## RbBeF3 in P212121, neutral H interstitial, 40-atom cell
HSE06 hybrid DFT results
theoretical largest energy gap near the Fermi level: 6.328 eV
theoretical energy of the lowest unoccupied state relative to the highest occupied state: 6.328 eV
net μ_spin per cell: 1 Bohr magnetons

## MgHg2Zn2Te5 in R3m, (11-20) surface, 8.9 Å film
r2SCAN meta-GGA results
EA: 3.81 eV

## intermetallic Ca₂HfIr₃ in P6₃/mmc, hexagonal, (101̄0) face, thickness t = 14.7 Å
rMS-RPBEl results
remark: doubtful: it includes the strain energy of another functional's geometry
specific surface energy: 1.33 J m⁻²

## CaZnSi in P63/mmc, Cu substituting for Zn, 1 in 8
DFT-LDA results
remark: doubtful: it includes the strain energy of another functional's geometry
substitutional energy: 0.07 eV

## intermetallic La₅Ru₂Sn in Fmmm, orthorhombic
PBEsol+DMFT results
largest lasting magnetic moment of any d shell in the paramagnetic regime: 0.058 Bohr magnetons
largest instantaneous d-electron local moment: 1.502 Bohr magnetons

## ordered Si₀.₅Ge₀.₂Sn₀.₃ in Imm2, orthorhombic, P_Ge (next to 4 Sn), site fraction 1/6
HSE06 hybrid DFT results
theoretical largest energy gap near the Fermi level: 0.593 eV
theoretical energy of the lowest unoccupied state relative to the highest occupied state: 0.000 eV

## intermetallic CsRbNiBi₂ in Cmcm, orthorhombic
DFT (PBEsol) results
volume: 36.0 Å³/atom

## CuAsO₄ in I4₁md, tetragonal, (100) face, thickness t = 9.5 Å
TM results
remark: doubtful: the gap is so narrow that the bands may be crossed or inverted
theoretical smallest direct gap: 0.208 eV

## B2 AlY
vdW-DF2 results
D(E) averaged from about 0.4 eV below to about 0.4 eV above EF: 0.494 states/eV per atom

## hexagonal delafossite CuScO₂, Hg_Cu, site fraction 1/8
AK13 results
net μ_spin per cell: 0.999 Bohr magnetons
maximum atom-resolved spin moment: 0.251 Bohr magnetons

## L10 VIr in P4/mmm, (101) surface, 4.4 Å film
r2SCAN meta-GGA results
specific surface energy: 2.43 J m⁻²

## MgHgS2 in Cm, (010) surface, 7.6 Å film
WC results
EA: 3.89 eV

## K2AuI2Br3 in P1
DFT (PBEsol) results
volume: 35.9 Å³/atom

## CrB-type yttrium monosilicide, Hf_Y, site fraction 1/16
DFT (PBEsol) results
substitutional energy: 0.53 eV

## Bi4Y3InO12 in P1
HSE06 hybrid DFT results
remark: doubtful: it includes the strain energy of another functional's geometry
ΔE_mix vs. Pna21 BiInO₃ and Pna21 BiYO₃: 3.462 meV atom⁻¹

## rubidium gadolinium telluride RbGdTe₄ in P4/nbm, tetragonal
r2SCAN meta-GGA results
net magnetic moment μ: 1.17 μB per atom